Computed values

* α-Al2O3 (R-3c), Cl on O's site next to Zr on Al's site, charge 0, spin 1, about C1 symmetry, nucleus: Cl with 3 Al at 2.11 to 2.26 Å and 1 Zr at 2.35 Å, part of the defect, 2.35 Å from the atom with the most spin: r2SCAN on HSE06 geometries (remark: the ground state is unsure; the isotropic part lacks core polarization; in a test radical the isotropic part was over 25% off the all-electron value) a_iso(³⁵Cl) -4.30 MHz, axial part b of the chlorine-35 hyperfine interaction (where A∥ = a + 2b) 1.37 MHz